First-principles data

compound; system; functional; remark; bond length In-C [Å]; bond length In-O (to the surface) [Å]; height above the adsorbate-free surface's top heavy atom [Å]
0.25 ML O(hcp)/Ru(0001)-(2×2); "In atom (in C2H6In; bonded to 2 C, and to O of the surface) of the adsorbed product of the step InMe3 → InMe2* + Me*, surface coverage 0.99 nm⁻²"; r2SCAN+rVV10; the product may have lower forms; 2.13; 2.15; 2.2